Calculated properties

According to r2SCAN, umangite (Cu3Se2) has a calculated band gap E_g of 0.0 eV.